Calculated properties

## w-aluminum nitride, Sc_Al-Vac_N, charge 0, spin 1/2, about Cs symmetry, nucleus: Sc with 4 N at 2.08 to 2.88 Å, part of the defect and with the most spin
DD-PBE0 on HSE06 geometries results
remark: transition-metal guests' couplings missed their lab check; the orbital term is left out, and may be large
a_iso(⁴⁵Sc): 12.0 MHz
anisotropic hyperfine constant b of ⁴⁵Sc (A∥ = a + 2b): 28.3 MHz

## ordered Hf0.5Zr0.5O2 in No. 7, point defect Sc_Hf, polar orthorhombic phase, Hf and Zr in alternate (001) planes, charge 0, spin 1/2, about C1 symmetry, nucleus: Sc with 7 O at 2.11 to 2.32 Å, part of the defect, 2.16 Å from the atom with the most spin
HSE results
remark: transition-metal guests' couplings missed their lab check; a lower, rearranged state exists
a_iso(⁴⁵Sc): -14.7 MHz
anisotropic hyperfine constant b of ⁴⁵Sc (A∥ = a + 2b): -0.29 MHz

## 4H-silicon carbide, P_C-Sc_Si, 4H polytype, charge +1, spin 1/2, on the quasi-cubic site of C and the quasi-cubic site of Si, about Cs symmetry, nucleus: Sc with 4 C at 2.07 to 2.37 Å and 1 P at 2.43 Å, part of the defect, 2.14 Å from the atom with the most spin
r²SCAN on HSE06 geometries results
remark: transition-metal guests' couplings missed their lab check
a_iso(⁴⁵Sc): 50.9 MHz
anisotropic hyperfine constant b of ⁴⁵Sc (A∥ = a + 2b): 31.3 MHz